Computed values

Pd on Hf's site in monoclinic HfO2 in P21/c (net spin 1 μB at charge -3 and 0 μB at charge -4) was studied in r2SCAN meta-GGA (remark: it has rearranged away from the named sites; a lower electronic state was found; one vibration describes it poorly; the host also self-traps holes; such barriers missed their lab check, and real ones can be far lower), where its classical capture barrier from the configuration-coordinate curves (hole capture at charge -4) equals 2.50 eV and its Marcus capture barrier (hole capture at charge -4) equals 0.68 eV. Interstitial Cu in diamond cubic Si in Fd-3m (net spin 0 μB at charge +1 and 1 μB at charge 0) was studied in HSE06 hybrid DFT (remark: depends on the cell's size; such barriers missed their lab check, and real ones can be far lower), where its classical capture barrier from the configuration-coordinate curves (electron capture at charge +1) equals 0.38 eV and its Marcus capture barrier (electron capture at charge +1) equals 0.27 eV. A Se_O center in InGaZnO4 in P2/m, no. 10 (ordered-cation model, O site with local environment Ga×2, Zn×2, mean 2.03 Å, N↑ − N↓ equivalent to 0 μB at q = +2 and 1 μB at q = +1) was studied in HSE06 hybrid DFT (remark: one charge is never the lowest (negative U); one vibration describes it poorly; such barriers missed their lab check, and real ones can be far lower), where its classical capture barrier from the configuration-coordinate curves (hole capture at charge +1) equals 0.13 eV. Within DD-r2SCAN, Cd on Si's site in 4H-SiC in P63mc (on the hexagonal site of Si, net spin 3 μB at charge +1 and 2 μB at charge 0) (remark: such barriers missed their lab check, and real ones can be far lower) is found to have a classical capture barrier from the configuration-coordinate curves (hole capture at charge 0) of 0.15 eV and a Marcus capture barrier (hole capture at charge 0) of 0.11 eV.